Computed values

| crystal | symmetry | method | calculated Eg^dir − Eg (DD-RSH-CAM) [eV] |
|---|---|---|---|
| Cu2ZnHfTe4 | I-4 | DD-RSH-CAM with spin-orbit coupling | 0.39 |
| Bi(HSeO3)(SeO3) | Cc | DD-RSH-CAM with spin-orbit coupling | 0.19 |
| CuGe2N3 | Cmc21 | DD-RSH-CAM with spin-orbit coupling | 0.16 |
| NbLuYb2O6 | No. 14 | DD-RSH-CAM with spin-orbit coupling | 0.00 |
| YSiTe3 | No. 2 | DD-RSH-CAM with spin-orbit coupling | 0.55 |
| Ca3Cd2As2S2 | R-3m | DD-RSH-CAM with spin-orbit coupling | 0.16 |
| Ag2LiSbS4 | No. 82 | DD-RSH-CAM with spin-orbit coupling | 0.00 |
| Cd2CaSr2As2Se2 | No. 166 | DD-RSH-CAM with spin-orbit coupling | 0.02 |